Simulation summary

Crystal & Theory & Energy relative to the starting structure [eV] \\
\hline
Si: silicon with 1 B and 1 C added, in charge state +1, structure f1f8c9 & PBEsol & -0.15 \\